Simulation summary

The (11-20) surface of Au2AgInSb (space group P3m1) (6.4 Å film) was studied in r2SCAN+SOC, where its calculated band-gap energy equals 0.00 eV.

The (001) surface of PdNi2Sn4 (space group C2/m) (5.1 Å film) was studied in r²SCAN, where its surface energy per unit area equals 0.97 J/m^2.

Within r²SCAN, tetragonal Cu1 Ta2 W1 (space group P4/mmm) is found to have a length of lattice vector a of 3.252 Å, a c-axis length of 6.026 Å, a mass density of 15.87 g/cc, a nearest-neighbor distance averaged over all atoms of 2.745 Å and a min. internuclear distance of 2.740 Å.

Within LDA, monoclinic P1 Sb1 Sn1 Sr2 (space group Cm) (remark: doubtful: it includes the strain energy of another functional's geometry) is found to have a ΔH_f of -0.84 eV per atom.